| Compound | System | Functional | Remark | XPS chemical shift ΔEb of the Ga 2p level relative to its mean in the defect-free film [eV] |
|---|---|---|---|---|
| underdense amorphous InGaZnO4 of density 5.24 g/cm³ | Ga atom (neighbours O at 1.84, 1.88 and 1.88 Å; H at 1.63 Å; nearest metal In at 3.01 Å; 1.62 Å from the defect) at an O vacancy holding two H (charge +2; as one H on metal and a hydroxyl; the missing O was bonded to 1 In, 1 Ga and 1 Zn; nearest metals Ga at 1.6 Å, Zn at 2.0 Å, Zn at 3.0 Å, In at 3.0 Å and In at 3.6 Å) | HSE06 ΔSCF on r2SCAN geometries | not checked against measurements; a learned potential made the glass; without the cell's charged background, about 0.2 eV higher per unit of positive charge | 0.32 |